{"formula": "Si(001)-(2×1) with SB steps having rebonded edges and Cl passivation away from the reaction site", "case": "reaction H* + H* → H2(g) (recombinative desorption) at two neighbouring rebonded atoms at a step's foot (Ge-H and Ge-H), surface cell area 4.73 nm²", "xc": "r²SCAN+rVV10", "R(H-H) in the transition-state geometry, new bond [Å]": 0.79, "transition-state interatomic distance of the Ge–H bond broken in the reaction, smaller of two values [Å]": 2.32, "transition-state interatomic distance of the Ge–H bond broken in the reaction, larger of two values [Å]": 2.32, "lower bound on ν‡ (imaginary mode, absolute value) [cm^-1]": 244}